{"formula": "amorphous phase of InGaZnO4 (270 K/ps quench)", "case": "In atom (bonded to 5 O; 3.58 Å from the defect) at an O vacancy holding one H (charge -1; as H on metal; the missing O was bonded to 2 In and 1 Ga; nearest metals In at 1.8 Å, Ga at 2.1 Å, In at 2.4 Å, In at 3.5 Å and Ga at 3.5 Å)", "xc": "HSE06 on r²SCAN geometries", "remark": "such values missed their lab check, which had only other elements; a learned potential made the glass; it may ionize in a larger cell; metals trap two of the electrons, and in HSE06 such forms are almost never as stable as charge +1", "quadrupole coupling C_Q of ¹¹⁵In [MHz]": 222}
{"formula": "a-In–Ga–Zn–O with cation ratio In:Ga:Zn = 4:2:3", "case": "In atom (bonded to 4 O at 2.04 to 2.10 Å), melt-quench model no. 6, without defects", "xc": "HSE06 on r²SCAN geometries", "remark": "such values missed their lab check, which had only other elements; a learned potential made the glass", "quadrupole coupling C_Q of ¹¹⁵In [MHz]": 182}
{"formula": "amorphous In-Ga-Zn oxide (In:Ga:Zn = 10:1:1)", "case": "In atom (bonded to 6 O; 3.53 Å from the defect) at an O vacancy (charge +2; the missing O was bonded to 3 In; nearest metals In at 1.9 Å, In at 2.2 Å, In at 2.6 Å, In at 3.5 Å and In at 3.7 Å)", "xc": "LAK on r²SCAN geometries", "remark": "such values missed their lab check, which had only other elements; a learned potential made the glass; the structure isn't a minimum in HSE06; includes a lasting rearrangement of the glass", "quadrupole coupling C_Q of ¹¹⁵In [MHz]": -204}
{"formula": "In2O3 in the amorphous state", "case": "In atom (bonded to 6 O at 2.12 to 2.40 Å), melt-quench model no. 1, without defects", "xc": "r2SCAN", "remark": "such values missed their lab check, which had only other elements; a learned potential made the glass", "quadrupole coupling C_Q of ¹¹⁵In [MHz]": -181, "field-gradient asymmetry η": 0.56}
{"formula": "a-In–Ga–Zn–O with cation ratio In:Ga:Zn = 3:1:2", "case": "In atom (neighbours O at 2.03, 2.14, 2.15, 2.15 and 2.35 Å; nearest metal Zn at 3.01 Å; 2.36 Å from the defect) at an O vacancy (charge +2; the missing O was bonded to 3 In and 1 Zn; nearest metals In at 2.4 Å, In at 2.4 Å, In at 2.4 Å, Zn at 2.9 Å and In at 3.2 Å)", "xc": "LAK on r²SCAN geometries", "remark": "such values missed their lab check, which had only other elements; a learned potential made the glass", "quadrupole coupling C_Q of ¹¹⁵In [MHz]": -318, "field-gradient asymmetry η": 0.34}